At the r²SCAN level, the (100) surface of SrRh2Al2 (P4/nmm) (6.5 Å film) shows an average distance from each atom to its closest neighbor of 2.581 Å, a slab thickness between the outermost nuclei of 4.484 Å and a shortest nearest-neighbor distance of 2.393 Å. At the r²SCAN level, the NbAgSe3 (100) surface (Cmcm) (6.9 Å thick layer) shows an average distance from each atom to its closest neighbor of 2.547 Å, a slab thickness between the outermost nuclei of 5.940 Å and a shortest nearest-neighbor distance of 2.367 Å. According to GGA-PBEsol, a thin (110)-oriented layer of CuGeP<sub>2</sub> (film thickness ~8 Å, plane indexed on the ordered lattice, As replacing the outermost P atoms) has an average distance from each atom to its closest neighbor of 2.252 Å, a vertical distance between the top and bottom atoms of 6.409 Å and a substituent–host NN distance in the slab of 2.335 Å. According to r²SCAN, tetragonal ZnAgSr<sub>2</sub>(110) (P4/mmm, #123) (d<sub>slab</sub> = 10.9 Å) has an average distance from each atom to its closest neighbor of 3.218 Å, a slab thickness between the outermost nuclei of 8.472 Å and a shortest nearest-neighbor distance of 3.180 Å. At the r²SCAN level, a (110) slab of anatase (titanium dioxide) (d<sub>slab</sub> = 5.3 Å) shows an average distance from each atom to its closest neighbor of 1.817 Å, a slab thickness between the outermost nuclei of 4.364 Å and a shortest nearest-neighbor distance of 1.791 Å. At the GGA-PBEsol level, tetragonal Mn<sub>4</sub>WNb<sub>5</sub>(110) (P4/mmm, #123) (d<sub>slab</sub> = 8.7 Å) shows an average distance from each atom to its closest neighbor of 2.562 Å, a slab thickness between the outermost nuclei of 6.656 Å and a shortest nearest-neighbor distance of 2.472 Å. According to r²SCAN, tetragonal AuPtTi(110) (I4mm, #107) (d<sub>slab</sub> = 11.8 Å) has an average distance from each atom to its closest neighbor of 2.634 Å, a slab thickness between the outermost nuclei of 9.651 Å and a shortest nearest-neighbor distance of 2.541 Å. At the GGA-PBEsol level, a thin (001)-oriented layer of SnCaBa (≈10 Å thick, Ba → Sr substitution at the outermost Ba sites) shows an average distance from each atom to its closest neighbor of 3.245 Å, a vertical distance between the top and bottom atoms of 7.699 Å and a substituent–host NN distance in the slab of 3.351 Å. According to r²SCAN, the (0001) surface of Ag3In (P63/mmc) (9.5 Å film) has an average distance from each atom to its closest neighbor of 2.942 Å, a slab thickness between the outermost nuclei of 7.662 Å and a shortest nearest-neighbor distance of 2.934 Å. At the r²SCAN level, trigonal Ti<sub>2</sub>TaO<sub>6</sub>(11-20) (P-31m, #162) (d<sub>slab</sub> = 5.0 Å) shows an average distance from each atom to its closest neighbor of 1.854 Å, a slab thickness between the outermost nuclei of 4.456 Å and a shortest nearest-neighbor distance of 1.813 Å. At the r²SCAN level, orthorhombic SnGa<sub>2</sub>AuSr(100) (Imm2, #44) (d<sub>slab</sub> = 8.7 Å) shows an average distance from each atom to its closest neighbor of 2.781 Å, a slab thickness between the outermost nuclei of 7.001 Å and a shortest nearest-neighbor distance of 2.574 Å. At the GGA-PBEsol level, a thin (10-10)-oriented layer of InSc<sub>2</sub>N (film thickness ~14 Å, plane indexed on the ordered lattice, Tl replacing the outermost In atoms) shows an average distance from each atom to its closest neighbor of 2.405 Å, a vertical distance between the top and bottom atoms of 13.28 Å and a substituent–host NN distance in the slab of 3.238 Å. According to r²SCAN, tetragonal HfSe(100) (I4<sub>1</sub>md, #109) (d<sub>slab</sub> = 7.0 Å) has an average distance from each atom to its closest neighbor of 2.660 Å, a slab thickness between the outermost nuclei of 5.760 Å and a shortest nearest-neighbor distance of 2.566 Å. According to r²SCAN, tetragonal Ga<sub>2</sub>AgPt<sub>3</sub>(110) (P4/mmm, #123) (d<sub>slab</sub> = 4.0 Å) has an average distance from each atom to its closest neighbor of 2.540 Å, a slab thickness between the outermost nuclei of 2.587 Å and a shortest nearest-neighbor distance of 2.494 Å. At the r²SCAN level, monoclinic copper(II) hexafluorozirconate(001) (C2/m, #12) (d<sub>slab</sub> = 12.4 Å) shows an average distance from each atom to its closest neighbor of 1.928 Å, a slab thickness between the outermost nuclei of 12.10 Å and a shortest nearest-neighbor distance of 1.896 Å. According to r²SCAN, tetragonal Al<sub>2</sub>Zr<sub>3</sub>(100) (P4<sub>2</sub>/mnm, #136) (d<sub>slab</sub> = 15.2 Å) has an average distance from each atom to its closest neighbor of 2.785 Å, a slab thickness between the outermost nuclei of 14.17 Å and a shortest nearest-neighbor distance of 2.624 Å. According to HSE, orthorhombic silver indium sulfide(100) (Pna2<sub>1</sub>, #33) (d<sub>slab</sub> = 3.5 Å) has an average distance from each atom to its closest neighbor of 2.384 Å, a slab thickness between the outermost nuclei of 2.445 Å and a shortest nearest-neighbor distance of 2.381 Å. At the GGA-PBEsol level, rhombohedral ordered InAs<sub>0.4</sub>Sb<sub>0.6</sub>(11-20) (R-3m, #166) (d<sub>slab</sub> = 4.1 Å) shows an average distance from each atom to its closest neighbor of 2.682 Å, a slab thickness between the outermost nuclei of 3.590 Å and a shortest nearest-neighbor distance of 2.587 Å. According to r²SCAN, tetragonal NiIrSrSb<sub>2</sub>(100) (P4/nmm, #129) (d<sub>slab</sub> = 9.1 Å) has an average distance from each atom to its closest neighbor of 2.640 Å, a slab thickness between the outermost nuclei of 7.433 Å and a shortest nearest-neighbor distance of 2.454 Å. According to r²SCAN, the (10-11) surface of La4InGa2 (R-3m) (13.4 Å film) has an average distance from each atom to its closest neighbor of 3.113 Å, a slab thickness between the outermost nuclei of 12.54 Å and a shortest nearest-neighbor distance of 3.031 Å. According to r²SCAN, orthorhombic CuPt<sub>2</sub>(100) (Cmcm, #63) (d<sub>slab</sub> = 3.8 Å) has an average distance from each atom to its closest neighbor of 2.557 Å, a slab thickness between the outermost nuclei of 2.494 Å and a shortest nearest-neighbor distance of 2.557 Å. At the r²SCAN level, orthorhombic MoW<sub>4</sub>Nb(100) (Cmm2, #35) (d<sub>slab</sub> = 9.5 Å) shows an average distance from each atom to its closest neighbor of 2.587 Å, a slab thickness between the outermost nuclei of 8.042 Å and a shortest nearest-neighbor distance of 2.450 Å. According to r²SCAN, Ga5BAs6 (Pm) has an average distance from each atom to its closest neighbor of 2.325 Å, a lattice parameter a of 6.780 Å, a unit-cell parameter b of 3.907 Å, a c of 9.576 Å, a conventional-cell β of 90.26 ° and a mean bond length at the Ga site for 4-fold coordination of 2.436 Å. At the GGA-PBEsol level, the Pd2TbGe2 (100) surface (I4/mmm) (8.4 Å thick layer) shows an average distance from each atom to its closest neighbor of 2.566 Å, a slab thickness between the outermost nuclei of 6.786 Å and a shortest nearest-neighbor distance of 2.429 Å. At the r²SCAN level, the (010) surface of Pd3Ge (Pnma) (11.6 Å film) shows an average distance from each atom to its closest neighbor of 2.414 Å, a slab thickness between the outermost nuclei of 10.62 Å and a shortest nearest-neighbor distance of 2.387 Å. At the HSE level, rhombohedral ordered Cd<sub>0.8</sub>Hg<sub>0.2</sub>Se<sub>0.4</sub>Te<sub>0.6</sub>(010) (R3m, #160) (d<sub>slab</sub> = 4.5 Å) shows an average distance from each atom to its closest neighbor of 2.657 Å, a slab thickness between the outermost nuclei of 2.983 Å and a shortest nearest-neighbor distance of 2.579 Å. According to r²SCAN, monoclinic Ru<sub>2</sub>Cr(100) (C2/m, #12) (d<sub>slab</sub> = 13.9 Å) has an average distance from each atom to its closest neighbor of 2.498 Å, a slab thickness between the outermost nuclei of 12.34 Å and a shortest nearest-neighbor distance of 2.427 Å. According to GGA-PBEsol, monoclinic CoZr<sub>2</sub>S<sub>4</sub>(010) (Cm, #8) (d<sub>slab</sub> = 5.4 Å) has an average distance from each atom to its closest neighbor of 2.283 Å, a slab thickness between the outermost nuclei of 4.125 Å and a shortest nearest-neighbor distance of 2.147 Å. At the GGA-PBEsol level, a thin (100)-oriented layer of Co<sub>3</sub>FeSc<sub>4</sub> (~9 Å thick ({110} of the parent cubic lattice), outermost Co replaced by Ir) shows an average distance from each atom to its closest neighbor of 2.641 Å, a vertical distance between the top and bottom atoms of 6.852 Å and a substituent–host NN distance in the slab of 2.618 Å. At the HSE level, the (110) surface of Li2O (Fm-3m) (14.6 Å film) shows an average distance from each atom to its closest neighbor of 1.948 Å, a slab thickness between the outermost nuclei of 12.84 Å and a shortest nearest-neighbor distance of 1.901 Å. According to r²SCAN, tetragonal Zn<sub>5</sub>Cu<sub>4</sub>Rh(110) (P4/mmm, #123) (d<sub>slab</sub> = 6.3 Å) has an average distance from each atom to its closest neighbor of 2.513 Å, a slab thickness between the outermost nuclei of 4.399 Å and a shortest nearest-neighbor distance of 2.475 Å. At the r²SCAN level, Fe3C-type Pt<sub>3</sub>Si(100) (d<sub>slab</sub> = 11.0 Å) shows an average distance from each atom to its closest neighbor of 2.354 Å, a slab thickness between the outermost nuclei of 10.03 Å and a shortest nearest-neighbor distance of 2.268 Å.